Simulation summary

| crystal | symmetry | system | functional | remark | result |
|---|---|---|---|---|---|
| amorphous In2O3 | - | O atom (bonded to 4 In; 2.65 Å from the defect) at an O vacancy with one H 2.8 Å away (charge -1; as H on metal; the missing O was bonded to 4 In; the metals nearest to the vacant site are In at 1.8 Å, In at 2.1 Å, In at 2.1 Å, In at 2.6 Å and In at 3.7 Å) | DFT (r2SCAN) | such values missed their lab check; a learned potential made the glass; it may ionize in a larger cell; metals trap two of the electrons, and in HSE06 such forms are almost never as stable as charge +1; the sign means little, as η is near 1 | ¹⁷O C_Q -2.58 MHz; EFG asymmetry parameter η 0.94 |
| bulk SnF4 crystal | I4/mmm | etch reaction SnF4(s) + Hdmae(g) → SnF3(dmae)(g) + HF(g) (dmae = 2-dimethylaminoethoxide) | ωB97M-V//r2SCAN+rVV10 | only r2SCAN+rVV10 has a lab check's verdict | total reaction energy per atom removed 1.12 eV |
| a free-standing (111) film of 3 cation layers cut from polar orthorhombic (Pca21) Hf0.5Zr0.5O2 | - | polar axis c, Hf and Zr in alternate planes, with 4 H2O taken up on each face and 1 × (H⁺ taken off on the positive face and H⁺ added on the negative face) per 45 Å² cell | r2SCAN+rVV10 | not checked against measurements | surface stress along the 7.14 Å cell edge (tensile positive) 0.78 N/m |
| amorphous indium gallium zinc oxide with an atomic ratio of In:Ga:Zn = 5:1:3 | - | O atom (bonded to 3 In and 1 Zn; 3.24 Å from the defect) at an O vacancy (charge +2; the missing O was bonded to 3 In and 1 Zn; nearest metals Zn at 2.1 Å, In at 2.5 Å, In at 2.6 Å, In at 2.8 Å and Zn at 3.1 Å) | DFT (r2SCAN) | not checked against measurements; a learned potential made the glass; includes a lasting rearrangement of the glass; without the cell's charged background, about 0.2 eV higher per unit of positive charge; with the core hole its sign may differ | initial-state O 1s core-level shift (CLS) from the mean O binding energy in the defect-free film 0.28 eV; O 1s binding energy shift in the initial-state approximation, relative to the same atom without the defect 0.05 eV |
| Cu substitution for Si at the Si-terminated CoSi2(111) ∥ N-terminated wurtzite AlN(000-1) CSL interface | - | interfacial solute density of one atom per 1.10 nm², 9:13 surface cells in coincidence at 13.9°, AlN side strained by 0.7% and 0.7% | RPBE | the same calculation in r2SCAN missed its lab check; an idealized interface, with no sites tried inside the AlN; the conductor would break within itself first | solute-induced change in the work of separation per solute atom in the Rice-Wang model, solute on the CoSi2 side after fracture (negative = embrittling) 0.92 eV |
| near-interface V_N, Si3N4 on the polar faces of GaN | - | interface 2 between GaN (N face, (000-1)) and amorphous Si3N4, 1.4 Å into the Si3N4 | hybrid DFT (HSE06) | one site in one model; shallow levels aren't counted | equilibrium charge state with EF = E_VBM of GaN 1 e; q(EF = E_CBM), GaN -1 e |
| hexagonal La2O3 | P-3m1, No. 164 | Zr dopant on a La site paired with a Si dopant on a La site, charge +1, spin 1/2, about Cs symmetry, nucleus: Si with 4 O at 1.64 to 1.70 Å, 1 Zr at 3.09 Å and 2 La at 3.23 Å, part of the defect, 3.09 Å from the atom with the most spin | r2SCAN on HSE06 geometries | this charge is never the stable one | ∫(ρ↑ − ρ↓) dV over the atom's Voronoi cell 0.008 electrons |
| conversion of the ring species cyclo[C(CH2CH3)(O)CHCCHCH]* to cyclo[C(CH2CH3)(O)CHCCCH]* with release of H* onto Ir(100) | - | - | rev-vdW-DF2 | this method missed its lab check | forward barrier Ea,fwd, referenced to the adsorbed reactant 0.49 eV |
| gaseous Ti(iPr)(OMe)3 | - | name: isopropyltrimethoxotitanium | binary-encounter-Bethe (BEB) theory on G0W0 levels//ωB97X-D3(BJ) | not checked against measurements | electron-impact ionisation rate coefficient for Maxwellian electrons at kT = 2 eV 7.1e-16 m³/s; electron-impact ionisation rate coefficient for Maxwellian electrons at kT = 3 eV 5.6e-15 m³/s; electron-impact ionisation rate coefficient for Maxwellian electrons at kT = 5 eV 3.6e-14 m³/s; electron-impact ionisation rate coefficient for Maxwellian electrons at kT = 10 eV 1.9e-13 m³/s |
| a-GaZnO (Ga:Zn = 1:2) | - | O atom (bonded to 1 Ga and 3 Zn; 3.13 Å from the defect) at an O vacancy holding one H (charge -1; as H on metal; the missing O was bonded to 1 Ga and 2 Zn; nearest metals Zn at 1.3 Å, Zn at 2.0 Å, Ga at 2.7 Å, Ga at 3.2 Å and Ga at 3.4 Å) | HSE06 on r2SCAN geometries | such values missed their lab check; a learned potential made the glass; metals trap two of the electrons, and in HSE06 such forms are almost never as stable as charge +1 | ¹⁷O C_Q 2.96 MHz |
| β-Ga2O3 | C2/m | C on O's site next to Ti on Ga's site, charge 0, spin 1/2, on the Ga site with 6 O at a mean 2.00 Å and the O site with 3 Ga at a mean 1.87 Å, about Cs symmetry, nucleus: Ti with 1 C at 1.91 Å and 5 O at 1.92 to 2.15 Å, part of the defect, 1.91 Å from the atom with the most spin | hybrid DFT (HSE06) | transition-metal guests' couplings missed their lab check; this charge is never the stable one; much of the isotropic part may be the PAW potential's error; the orbital term is left out, and may be large | ⁴⁷Ti hyperfine matrix eigenvalue with the smallest absolute value -0.23 MHz; principal value of A(⁴⁷Ti) with the second-largest magnitude 4.46 MHz; largest-magnitude principal value of the ⁴⁷Ti hyperfine tensor 10.2 MHz; core-polarization (CP) term of the ⁴⁷Ti contact hyperfine interaction 6.09 MHz |
| cristobalite-like GeSe2 | I-42d, No. 122 | Cd dopant on a Ge site | hybrid DFT (HSE06) | - | Cd–Se nearest-neighbour bond length for charge 0 2.48 Å; off-centre displacement of the Cd atom at charge 0 1.66 Å; Cd–Se nearest-neighbour bond length for charge -2 2.61 Å; off-centre displacement of the Cd atom at charge -2 0.03 Å |
| second intermediate in the aqueous cleavage of the B-N bond of B(NH2)2-NHB(NH2)2 (a cluster model of boron nitride) by OH⁻ | - | 3 further explicit waters, etchant at 1 mol/L, associative path; at this point: adduct | B3LYP-D4/C-PCM | - | B-N bond distance (bond to the leaving group) 1.665 Å; B–O bond distance (new bond) 1.479 Å; entering group–reaction centre–leaving group bond angle 106 deg |
| Cl-passivated Si(100)-2×1 surface made up of Cl–Si–Si–Cl dimers | - | band of the Si-Cl stretch of Cl bonded to Si (the higher in wavenumber of 2 such; one mode per cell), slab model with a cell area of 1.2 nm² | DFT (PBEsol) | not checked against measurements; rough, from few k-points | infrared intensity per cell, sum of the two in-plane polarizations 0.0 km/mol |
| corundum (Al2O3) | - | Zn dopant on an Al site paired with a La dopant on an Al site, charge 0, spin 1/2, about C1 symmetry, nucleus: O with 4 Al at 1.85 to 1.98 Å, 2.54 Å from the atom with the most spin | PBEsol on HSE06 geometries | - | a_iso(¹⁷O) -3.47 MHz; A_dip(¹⁷O) (A∥ = A_iso + 2A_dip) -7.66 MHz; ¹⁷O quadrupolar coupling constant CQ 1.89 MHz; ∫(ρ↑ − ρ↓) dV over the atom's Voronoi cell 0.046 electrons |
| near-interfacial In vacancy in the Al2O3/In0.5Ga0.5As(001) heterostructure (As-terminated substrate) | - | 8.4 Å deep in In0.5Ga0.5As at the lower interface 2, As-terminated In0.5Ga0.5As(001)/Al2O3, 4 As neighbours | DFT (r2SCAN) | one site in one model; shallow levels aren't counted; the defect moves or rebonds away from this site; a broken-symmetry spin state | equilibrium charge state with EF = E_VBM of In0.5Ga0.5As 1 e; q(EF = E_CBM), In0.5Ga0.5As -2 e |